Simulation summary

## Si on Hf's site near the interface of monoclinic HfO2(001) on amorphous SiO2, 0.4 Å into monoclinic HfO₂ from interface 2, site bonded to 7 O
HSE06 results
remark: one site in one model; involves a charge at which the stack's own anions bond to each other; this method missed its lab check; includes rebonding
configuration coordinate displacement ΔQ for the +2/0 transition: 9.8 amu^½ Å